DFT results

With HSE06, we obtain for tetragonal Hf4CO (I4_1md, #109) a formation enthalpy of -1.24 eV atom⁻¹.